Computed values

1. bare Mo(110), surface Mo atom (bonded to 10 Mo, and to O and C of the adsorbate; level with the adsorbate-free surface's top heavy atom; one of 4 alike) beside intact adsorbed dicobalt hexacarbonyl tert-butylacetylene, coverage 0.65 per nm²: r2SCAN+rVV10 (remark: partly dissociated, with a bond stretched by over 18%) length of the shortest molybdenum–molybdenum bond 2.65 angstrom, maximum bond distance r_max(Mo–Mo) 3.16 angstrom, substrate–adsorbate bond distance d(Mo–O) 2.17 angstrom, substrate–adsorbate bond distance d(Mo–C) 2.26 angstrom